Compound	Space group	System	Theory	Result
tristrontium diarsenide	P-3m1, trigonal	-	LDA	electron effective mass 0.44 m0
As3 In5 O2 S1	Pmm2, orthorhombic	uniaxial strain ∥ [100]: -0.8%	PET-OMat-S (machine-learned potential)	mean atomic volume 27.2 A^3/atom